{"compound": "PdAs2", "space_group": "I4/mmm", "system": "sheet, 5 layers", "method": "DFT (LDA)", "WF [eV]": 4.84}
{"compound": "CaGa2C2 (110)", "space_group": "P2/m, no. 10", "system": "7.7 Å thick layer", "method": "r2SCAN+rVV10", "WF [eV]": 3.84}
{"compound": "IrPdGe", "space_group": "P4/nmm", "system": "(100) surface, 9.6 Å film", "method": "RPBE", "WF [eV]": 4.60}
{"compound": "CaAlSi", "system": "(11-20) thin film, film thickness ~10 Å, plane indexed on the ordered lattice, Ba replacing the outermost Ca atoms", "method": "DFT (r2SCAN)", "WF [eV]": 3.12}
{"compound": "Ra (110)", "space_group": "Im-3m, no. 229", "system": "14.3 Å thick layer", "method": "DFT-PBEsol", "WF [eV]": 2.40}
{"compound": "VMnB2 (010)", "space_group": "Amm2, no. 38", "system": "9.0 Å thick layer", "method": "DFT-PBEsol", "WF [eV]": 4.71}
{"compound": "ordered W0.5Mo0.5Si2", "system": "(100) thin film, ~8 Å slab cut parallel to {001} of the tetragonal parent structure, with Al occupying the outermost Si sites", "method": "PW91", "WF [eV]": 3.20}
{"compound": "HfPtSe3Te", "system": "P_Te center (next to 1 Hf and 2 Pt) in a sheet, 25% P doping", "method": "PW91", "remark": "doubtful", "WF [eV]": 5.02}
{"compound": "C54 TiGe2 (010)", "space_group": "Fddd, no. 70", "system": "10.8 Å thick layer", "method": "DFT (r2SCAN)", "WF [eV]": 4.65}
{"compound": "TiMoN2 (11-20)", "space_group": "P-6m2, no. 187", "system": "4.3 Å thick layer", "method": "r2SCAN+rVV10", "WF [eV]": 3.93}
{"compound": "Ta2V (110)", "space_group": "I4/mmm, no. 139", "system": "4.5 Å thick layer", "method": "DFT-PBEsol", "WF [eV]": 4.65}
{"compound": "wilkmanite (Ni3Se4)", "space_group": "C2/m", "system": "(001) surface, 5.3 Å film", "method": "DFT (r2SCAN)", "WF [eV]": 5.41}
{"compound": "RuIr", "system": "(0001) thin film, film thickness ca. 9 Å, {0001} surface in the underlying hexagonal setting, Ag substitution at the outermost Ir positions", "method": "DFT (r2SCAN)", "WF [eV]": 4.48}
{"compound": "ordered MoS0.75Te1.25", "space_group": "Pm, no. 6", "system": "2D slab, 2 layers thick", "method": "DFT (LDA)", "remark": "doubtful", "WF [eV]": 4.58}
{"compound": "Hf2TiN3 (10-10)", "space_group": "P-3m1, no. 164", "system": "5.4 Å thick layer", "method": "DFT-PBE", "WF [eV]": 3.93}
{"compound": "rhombohedral Sb", "space_group": "R-3m", "system": "(0001) surface, 14.7 Å film", "method": "DFT-PBE", "WF [eV]": 4.20, "observed": "Sb (R-3m): work function 4.55 eV (polycrystal, preferred literature value)"}
{"compound": "TiNi2AuZn2 (110)", "space_group": "P4mm, no. 99", "system": "8.4 Å thick layer", "method": "DFT-PBE", "WF [eV]": 4.52}
{"compound": "YIn3", "system": "(111) film, about 10 Å thick", "method": "WC", "WF [eV]": 3.81}
{"compound": "TiWNi4 (100)", "space_group": "C2/m, no. 12", "system": "15.4 Å thick layer", "method": "revPBE", "WF [eV]": 4.36}
{"compound": "MnP-type PtSi (100)", "system": "11.2 Å thick layer", "method": "DFT-PBEsol", "WF [eV]": 5.05, "observed": "PtSi (Pnma): work function 5.4 eV (approximate mid-value of reported values)"}
{"compound": "ordered Zr0.5Ti0.5Ge (010)", "space_group": "Amm2, no. 38", "system": "5.8 Å thick layer", "method": "DFT-PBEsol", "WF [eV]": 3.86}
{"compound": "TiWTe8 (100)", "space_group": "P422, no. 89", "system": "12.9 Å thick layer", "method": "WC", "WF [eV]": 4.78}
{"compound": "CsY", "system": "(10-10) thin film, ~8 Å thick", "method": "DFT-PBEsol", "WF [eV]": 2.30}
{"compound": "ordered W0.5Mo0.5C (100)", "space_group": "Imm2, no. 44", "system": "8.8 Å thick layer", "method": "DFT-PBE", "WF [eV]": 4.46}